With AM05, we obtain for the (112̄0) face of BaCaCu₂Si₂ (#164) (film thickness 4.1 Å) a γ_surf of 1.11 J m-2.

Calculations on the (010) face of TiBi₂ (#70) (film thickness 7.6 Å) with PET-OMat-S (machine-learned potential) yield a γ_surf of 0.60 J m-2.

With r2SCAN+SOC, we obtain for the (101̄0) face of Y₃PdZn₃Si₂ (#189) (film thickness 17.6 Å) a γ_surf of 1.48 J m-2.

With SevenNet-0 (machine-learned potential), we obtain for the (100) surface of KNOF2 (Pnma) (3.4 Å film) a γ_surf of 0.15 J m-2.

Calculations on the (101) face of NbFe₄Pt₅ (#123) (film thickness 10.8 Å) with DFT-r2SCAN yield a γ_surf of 2.19 J m-2.

Calculations on the (101̄0) face of CaHfN₂ (#166) (film thickness 9.4 Å) with DFT-PBEsol yield a γ_surf of 3.19 J m-2.

Calculations on the (001) face of ordered Zr₀.₂Ti₀.₈ (#87) (film thickness 8.3 Å) with DFT-r2SCAN yield a γ_surf of 1.72 J m-2.

Calculations on the (11-20) surface of TiSi2C3 (P3m1) (4.7 Å film) with vdW-DF3-opt1 (remark: doubtful: it includes the strain energy of another functional's geometry) yield a γ_surf of 2.65 J m-2.

Calculations on the (010) face of Au₇Ag₅ (#12) (film thickness 8.6 Å) with EAM (force field) yield a γ_surf of 1.23 J m-2.

With DFT-HSE06, we obtain for the (110) face of TiV₂Mo (#225) (film thickness 8.6 Å) (remark: doubtful: it includes the strain energy of another functional's geometry) a γ_surf of 2.41 J m-2.

Calculations on the (110) surface of YbBr2 (Pbcn) (10.1 Å film) with DFT-PBEsol yield a γ_surf of 0.20 J m-2.

With DFT-r2SCAN, we obtain for the (100) face of MgPtGa₃ (#107) (film thickness 5.7 Å) a γ_surf of 0.98 J m-2.